{"formula": "diamond cubic Si", "case": "In–In complex (In(Si)–In(Si)), charge -1, spin 1/2, about D3d symmetry, nucleus: Si with 3 Si at 2.33 to 2.34 Å and 1 In at 2.51 Å, 2.51 Å from the atom with the most spin, mean of 6 alike", "xc": "DFT-HSE06", "remark": "the isotropic part lacks core polarization", "²⁹Si HFC Axx (principal value of smallest magnitude) [MHz]": -1.09, "²⁹Si A-tensor principal component of second-largest magnitude [MHz]": -1.71, "²⁹Si principal hyperfine coupling constant of largest magnitude [MHz]": -9.96}